First-principles data

Formula & Space group & Case & Method & Mean nearest-neighbor separation [Å] & Distance between the top and bottom atomic planes of the slab [Å] & Shortest interatomic distance d$_{min}$ [Å] \\
\hline
rhombohedral elemental antimony (11-20) & - & thickness t = 4.4 Å & DFT (PBE) & 2.907 & 1.821 & 2.907 \\
MoWN$_2$ (100) & Pmm2, No. 25 & thickness t = 7.1 Å & DFT (PBEsol) & 2.110 & 5.560 & 2.054 \\
Zn$_3$S$_2$Se (11-20) & P3m1, No. 156 & thickness t = 7.7 Å & DFT (PBEsol) & 2.290 & 6.439 & 2.250 \\
HfOS & P213 & (001) surface, 5.6 Å film & DFT (PBEsol) & 2.092 & 4.268 & 1.899 \\